DFT results

We ran r2SCAN+rVV10 on Cs$_{2}$(N$_{3}$)I (P4/mbm) and found that its compression modulus is 18 GPa.
When intermetallic Sc$_{4}$Co$_{3}$Au (P4/mmm) is calculated with r²SCAN, the scandium 3d density of states at the Fermi energy per eV per scandium atom is 0.39, the cobalt 3d density of states at the Fermi energy per eV per cobalt atom is 0.15 and the gold 5d density of states at the Fermi energy per eV per gold atom is 0.074.
When La$_{6}$BiAs$_{2}$Te$_{3}$ (C2/m) is calculated with r2SCAN+rVV10, the ⟨q$_{Bader}$⟩(La) is 1.56 e, the ⟨q$_{Bader}$⟩(Bi) is -1.59 e, the ⟨q$_{Bader}$⟩(As) is -1.84 e and the ⟨q$_{Bader}$⟩(Te) is -1.38 e.
We ran r2SCAN+rVV10 on intermetallic Ba$_{2}$Ni (C2/m) and found that its ΔE$_{f}$ is 0.04 eV atom⁻¹.
We ran r²SCAN on intermetallic PaRuIn (C2/m) and found that its interband ε$_{2}$ at 3 eV is 16 and its interband ε$_{2}$ at 5 eV is 13.
We ran r²SCAN on CuGa2Al (P21/m) and found that its unsigned quadrupole coupling constant (QCC) of Ga is 10.9 MHz, its highest Ga NQR frequency is 5.47 MHz, its principal EFG component V$_{zz}$ at the Al site is -2.44 ×10²¹ V/m², its Al quadrupolar asymmetry parameter η$_{Q}$ is 0.84, its unsigned quadrupole coupling constant (QCC) of Al is 8.65 MHz and its highest Al NQR frequency is 2.35 MHz.
We ran r2SCAN+rVV10 on C$_{12}$H$_{9}$ClN$_{4}$O$_{6}$ (P2$_{1}$) and found that its electron effective mass m$_{e}$* along the b direction is 6.0 m₀, its electron effective mass at 5° from the normal to the ab plane is 10 m₀ and its m$_{e}$* (5° from [100]) is 32 m₀.
When Na$_{2}$BiAsTe$_{4}$ (P2/m) is calculated with r2SCAN+rVV10, the mean atomic volume is 30.4 A^3/atom.
When LiSr$_{2}$La$_{2}$RuO$_{8}$ (Imm2) is calculated with r²SCAN, the n(La 5d) per atom summed over filled states is 1.2, the band center ε_5d − E$_{VBM}$ of occupied La states is -2.68 eV, the n(La 4f) per atom summed over filled states is 0.2, the band center ε_4f − E$_{VBM}$ of occupied La states is -1.84 eV, the n(Ru 4d) per atom summed over filled states is 5.5 and the band center ε_4d − E$_{VBM}$ of occupied Ru states is -4.45 eV.
When strontium lanthanum iron oxide (Sr$_{3}$LaFe$_{4}$O$_{12}$) (Im-3m) is calculated with r2SCAN+U, the free-carrier plasma energy without interband screening is 3.19 eV, the lowest-energy plasmon is 1.51 eV, the width of the transparent region above the plasmon frequency is 0.00 eV, the solar absorptivity of the opaque material is 68 %, the VLT (10 nm film) is 71 % and the ⟨ε$_{2}$^inter⟩ (800–2500 nm) is 4.4.
When LiCrP$_{2}$S$_{6}$ (C2/c) is calculated with r2SCAN+rVV10, the effective mass of holes at an angle of 17° to [10−1] is 2.9 m₀, the hole effective mass along [010] is 6.8 m₀ and the effective mass of holes at an angle of 13° to [101] is 8.1 m₀.
When NbIr3Al2 (P4/mmm) is calculated with r²SCAN, the mean atoms-in-molecules (AIM) basin volume for Nb is 12.8 Å3, the mean atoms-in-molecules (AIM) basin volume for Ir is 21.4 Å3 and the mean atoms-in-molecules (AIM) basin volume for Al is 4.1 Å3.
We ran HSE on PtSn(NH3)4Cl6 (Cmce) and found that its calculated direct band gap is 3.26 eV, its bandgap calculated with spin–orbit coupling (SOC) is 3.00 eV and its calculated spin-orbit-corrected direct band-gap energy is 3.00 eV.
We ran HSE on Sc$_{6}$GeTe$_{5}$ (C2/m) and found that its calculated E$_{gap}$ is 0.00 eV.
When ruthenium palladium phosphide (RuPdP) (F-43m) is calculated with r²SCAN, the stiffness matrix element C$_{11}$ is 452 GPa, the stiffness matrix element C$_{12}$ is 113 GPa and the stiffness matrix element C$_{44}$ is 55.7 GPa.
When Zr2NiP (Amm2) is calculated with r²SCAN, the interband ε$_{2}$ at 3 eV is 11 and the interband ε$_{2}$ at 5 eV is 10.